First-principles data

CaIn2Sb (space group P4/mmm) by optPBE-vdW (remark: doubtful) → Fermi velocity averaged over the Fermi surface 7.300 10⁵ m/s
tetragonal Co$_{5}$Al$_{4}$Ge (space group P4/mmm, no. 123) by DFT-PBEsol → average volume per atom 11.4 A^3/atom
triclinic C$_{3}$Se$_{8}$ (space group P$\bar{1}$, no. 2), pressure: 1 GPa by HSE06+D3 → average volume per atom 23.2 A^3/atom
V6GaN (space group R-3) by hybrid DFT (HSE06) → calculated E$_{g}$ 0.00 eV
tetragonal TbPt₂Si₂ (space group I4/mmm, tetragonal) by MACE-MPA-0 (machine-learned potential) → heat of formation -1.05 eV atom⁻¹
trigonal V$_{2}$Re$_{7}$ (space group P$\bar{3}$m1, no. 164), under biaxial strain of -2.4% in the (0001) plane by DFT-PBEsol → DOS within ~0.2 eV of E$_{F}$ 0.761 states/eV per atom, E(ε) − E(0) 32.07 meV per atom, direction-averaged in-plane stress σ$_{ip}$ (positive for tension) -15.89 GPa
tetragonal ordered BaTe$_{0.5}$Se$_{0.5}$ (space group P4/mmm, no. 123) by DFT-PBEsol → average volume per atom 33.2 A^3/atom
Cd7STe6 (space group R3m), +1% biaxial strain in the (0001) plane by Stillinger-Weber (force field) → average volume per atom 33.0 A^3/atom
orthorhombic Mo$_{2}$Co$_{5}$Rh (space group Amm2, no. 38), under biaxial strain of +3% in the (010) plane by DFT-PBEsol → lattice parameter a 4.205 Å, lattice parameter b 5.050 Å, c 9.093 Å, mass density 10.14 g/cm^3, mean distance to the closest neighbouring atom 2.505 Å, smallest first-neighbour distance of molybdenum 2.508 Å
K4InBrCl4 (space group Cm) by SOGGA → orientationally averaged effective hole mass (harmonic average) 0.924 mₑ
tetragonal VCr$_{2}$Mn$_{3}$ (space group P4/mmm, no. 123) by DFT-PBEsol → average volume per atom 11.0 A^3/atom
Co2Pt5Ni5 (space group C2/m) by DFT (r2SCAN) → average volume per atom 12.8 A^3/atom